| compound | symmetry | theory | V/N [Å³ per atom] |
|---|---|---|---|
| ordered Ga0.25Al0.75N | P3m1, No. 156 | DFT (LDA) | 10.4 |